Compound; Symmetry; Theory; Remark; Magnetic moment per atom [μB/atom]
LiNi3O4; Cmmm; r²SCAN+U; the magnetic order is undecided; 0.12
SrGaAl; P63/mmc; DFT-r2SCAN; -; 0.00
Li2Pb2Te3; R-3m, #166; DFT-r2SCAN; -; 0.00
orthorhombic perovskite LaScO3; -; DFT-r2SCAN; -; 0.00
Pd3HgTlPb; P-6m2, #187; DFT-r2SCAN; -; 0.00
Li2HfO3; C2/c, #15; DFT-r2SCAN; -; 0.00
Sb(SeO3)F; P2_1/m, #11; r²SCAN+D4; -; 0.00
CaBiS2I; C2/m, #12; rev-vdW-DF2; -; 0.00
Li3B5O9; P2_1, #4; DFT-r2SCAN; -; 0.00
WO2F2; Fmm2, #42; DFT-r2SCAN; -; 0.00
Cu6WSiSe8; F-43m, #216; DFT-r2SCAN; -; 0.00
Hf2MoTc3; R-3m, #166; DFT-r2SCAN; -; 0.00
NaLi2As; Imm2, #44; DFT-r2SCAN; -; 0.00
TiTcSb; I4/mmm, #139; DFT-r2SCAN; -; 0.00
CsCuBr4; I4/mcm, #140; r²SCAN+rVV10; -; 0.00
Mg2SnSiP4; I-4, #82; DFT-r2SCAN; -; 0.00